DFT results

Formula; Space group; Case; Functional; Remark; Result
single Sr impurity in hydrogenated a-SiC with 42% H; -; charge state +2, EF at midgap, averaged over the lowest-energy site of each cell; HSE06 on r²SCAN geometries; "not checked against measurements; the glass is a bond-switching model"; solution energy referenced to the isolated Sr atom -0.70 eV
PtAl2; Fm-3m; substitutional Li on the Al site, Δμi ≤ 0 and vacancy E_f ≥ 0 as the only bounds on the rich limits, no limits from other compounds; PBEsol on r²SCAN geometries; not checked against measurements; "Li impurity formation energy in the Pt-rich limit, referenced to bulk Li -0.41 eV; Li impurity formation energy in the Al-rich limit, referenced to bulk Li 0.89 eV"
Ta2AlC; P63/mmc; Ni interstitial; r²SCAN; not checked against measurements; heat of solution of Ni from bulk nickel -0.02 eV
an extra Bi atom in amorphous La2O3; -; charge +5, Fermi level at mid-gap, mean over cells' lowest sites; HSE06 on r²SCAN geometries; "not checked against measurements; a learned potential made the glass; the glass settled further in some cells; charge or spin leaves the guest in some cells; this method may prefer other sites"; solution energy referenced to the isolated Bi atom 0.75 eV
MoSi2; I4/mmm; B interstitial, lowest-energy site, B coordinated by 4 Si and 4 Mo, B from B2H6 with H2 as by-product; r²SCAN+rVV10 on rescaled r²SCAN geometries; not checked against measurements; "solution energy without ZPE correction 2.11 eV; solution energy including r2SCAN zero-point energy 1.79 eV"
Mo2C; Pbcn; O trapped at a vacancy of C, O next to 6 Mo, including the vacancy's formation, O taken from H2O with release of H2, removed C referred to the pure element; r²SCAN; not checked against measurements; "solution energy without ZPE correction 1.71 eV; heat of solution with zero-point correction 1.48 eV"
V2N; P-31m; Ag interstitial; PBEsol on r²SCAN geometries; not checked against measurements; heat of solution of Ag from bulk silver 6.93 eV
Ta5N6; P63/mcm; F trapped at a vacancy of N, F next to 4 Ta and 4 N, including the vacancy's formation, F taken from HF with release of H2, removed N referred to the pure element; RPBE on rescaled r²SCAN geometries; "not checked against measurements; the real crystal is probably full of vacancies, unlike this ideal one"; "solution energy without ZPE correction 2.38 eV; solution energy including r2SCAN zero-point energy 2.33 eV"
Ti2AlN; P63/mmc; substitutional Cr on the Ti site; PBEsol on r²SCAN geometries; not checked against measurements; heat of solution of chromium (references: bulk Cr and bulk Ti) 1.86 eV
amorphous HfSiO4 with one added Au atom; -; charge state +1, EF at midgap, averaged over the lowest-energy site of each cell; DD-PBE0 on r²SCAN geometries; "not checked against measurements; a learned potential made the glass"; solution energy referenced to the isolated Au atom -1.49 eV
an extra Ir atom in amorphous ZrO2; -; charge -1, Fermi level at mid-gap, mean over cells' lowest sites; r²SCAN; "not checked against measurements; a learned potential made the glass"; "insertion energy relative to bulk Ir 3.76 eV; solution energy referenced to the isolated Ir atom -3.34 eV"
amorphous La2O3 with one added In atom; -; charge state +2, EF at midgap, averaged over the lowest-energy site of each cell; r²SCAN; "not checked against measurements; a learned potential made the glass; an electronic state is unsure; the glass settled further in some cells"; "insertion energy relative to bulk In 0.28 eV; solution energy referenced to the isolated In atom -2.12 eV"
NbB2; P6/mmm; Mg interstitial; optB86b-vdW on r²SCAN geometries; "not checked against measurements; it pushes an atom of B off its site"; heat of solution of Mg from bulk magnesium 9.42 eV
amorphous Ru72B28 with one added Re atom; -; geometry-optimized from the largest cavities, site average; RPBE on r²SCAN geometries; "not checked against measurements; a learned potential made the glass"; "insertion energy relative to bulk Re 0.89 eV; solution energy at the saddle point of the lowest-barrier hop, relative to bulk Re 2.60 eV"
VN; P-6m2; substitutional Li on the vanadium site, Δμi ≤ 0 and vacancy E_f ≥ 0 as the only bounds on the rich limits, no limits from other compounds; PBEsol on r²SCAN geometries; not checked against measurements; "Li impurity formation energy in the V-rich limit, referenced to bulk Li 3.13 eV; Li impurity formation energy in the N-rich limit, referenced to bulk Li 0.37 eV"
amorphous SiOₓ with x = 1.75 (modelled as Si40O70); -; one triplet O2 molecule, at one cell's lowest site, centred 3.26 Å from the nearest atom of the undisturbed glass, closest contact O to O 3.21 Å; PBE0-D3(BJ) on r²SCAN+rVV10 geometries; "not checked against measurements; the glass is a bond-switching model; the search can miss sites where the gas takes an electron or reacts"; ΔE_sol (free gas → dissolved state, negative if exothermic) -0.24 eV
Ti; P63/mmc; Na on a lattice site; optB86b-vdW on r²SCAN geometries; not checked against measurements; heat of solution of Na from bulk sodium 2.36 eV
amorphous Ta3N5; -; one He atom, at one cell's lowest site, centred 2.6 Å from the nearest atom of the undisturbed glass, closest contact He to N 2.61 Å; PBE0-D3(BJ) on r²SCAN+rVV10 geometries; "not checked against measurements; a learned potential made the glass"; ΔE_sol (free gas → dissolved state, negative if exothermic) 0.11 eV
glassy GeSe2; -; one He atom, lowest-energy site in one cell, centered 3.54 Å from the nearest atom of the pristine glass, shortest contact He–Se 3.54 Å; r²SCAN on r²SCAN+rVV10 geometries; "not checked against measurements; a learned potential made the glass"; ΔE_sol (free gas → dissolved state, negative if exothermic) 0.01 eV
MoP; P-6m2; Os on P's site; RPBE on r²SCAN geometries; not checked against measurements; heat of solution of osmium (references: bulk Os and bulk P) 4.67 eV
amorphous MoN with one added Hf atom; -; geometry-optimized from the largest cavities, site average; RPBE on r²SCAN geometries; "not checked against measurements; a learned potential made the glass"; insertion energy relative to bulk Hf -1.64 eV
amorphous SiO_x network with stoichiometry x = 1.5 (represented by Si44O66); -; one Ar atom, lowest-energy site in one cell, centered 3.08 Å from the nearest atom of the pristine glass, shortest contact Ar–O 3.14 Å; r²SCAN+rVV10; "not checked against measurements; the glass is a bond-switching model"; "ΔE_sol (free gas → dissolved state, negative if exothermic) -0.26 eV; zero-point energy correction to the solution energy 0.01 eV"
an extra Ag atom in amorphous InGaZnO4; -; charge +1, Fermi level at mid-gap, mean over cells' lowest sites; HSE06 on r²SCAN geometries; "not checked against measurements; a learned potential made the glass"; solution energy referenced to the isolated Ag atom -2.35 eV
TaSi2; P6222; substitutional Nb on the Ta site, Δμi ≤ 0 and vacancy E_f ≥ 0 as the only bounds on the rich limits, no limits from other compounds; RPBE on r²SCAN geometries; not checked against measurements; "Nb impurity formation energy in the Ta-rich limit, referenced to bulk Nb -0.26 eV; Nb impurity formation energy in the Si-rich limit, referenced to bulk Nb -1.59 eV"
glassy CaMgSi2O6; -; one triplet O2 molecule, most stable location in one simulation box, center-to-nearest-atom distance in undisturbed glass: 2.03 Å, shortest O···O contact: 2.62 Å; r²SCAN on r²SCAN+rVV10 geometries; "not checked against measurements; a learned potential made the glass; bonds of the glass change; the search can miss sites where the gas takes an electron or reacts"; ΔE_sol (free gas → dissolved state, negative if exothermic) 0.56 eV
an extra Ir atom in amorphous GeO2; -; charge +3, Fermi level at mid-gap, mean over cells' lowest sites; r²SCAN+rVV10 on r²SCAN geometries; "not checked against measurements; a learned potential made the glass"; "insertion energy relative to bulk Ir 5.00 eV; solution energy referenced to the isolated Ir atom -2.57 eV"
sp²-bonded amorphous BN with a single Rh interstitial; -; charge state +2, EF at midgap, averaged over the lowest-energy site of each cell; HSE06 on r²SCAN geometries; "not checked against measurements; the glass is a bond-switching model; the glass settled further in some cells"; solution energy referenced to the isolated Rh atom -1.86 eV
Ni2Si; Pnma; substitutional Be on the Ni site, most stable of the symmetry-inequivalent sites; PBEsol on r²SCAN geometries; not checked against measurements; heat of solution of beryllium (references: bulk Be and bulk Ni) 0.78 eV
an extra Ti atom in amorphous AlN; -; charge +3, Fermi level at mid-gap, mean over cells' lowest sites; PBEsol on r²SCAN geometries; "not checked against measurements; a learned potential made the glass; charge or spin leaves the guest in some cells"; "insertion energy relative to bulk Ti 0.81 eV; solution energy referenced to the isolated Ti atom -5.01 eV"
single Y atom inserted into an amorphous SiCN:H network with 21 at.% H; -; charge state 0, averaged over the lowest-energy site in each cell; DD-PBE0 on r²SCAN geometries; "not checked against measurements; the glass is a bond-switching model; the guest binds to a flaw of the glass in some cells; the glass settled further in some cells"; solution energy referenced to the isolated Y atom -5.23 eV
single Ge interstitial in amorphous SiO2 containing one OH group for every six Si atoms; -; charge state +1, EF at midgap, averaged over the lowest-energy site of each cell; DD-PBE0 on r²SCAN geometries; "not checked against measurements; the glass is a bond-switching model"; solution energy referenced to the isolated Ge atom -1.75 eV
MoN; Pnma; substitutional Zr on the Mo site; RPBE on r²SCAN geometries; "not checked against measurements; the perfect host can distort, which makes this less sure"; heat of solution of zirconium (references: bulk Zr and bulk Mo) -1.81 eV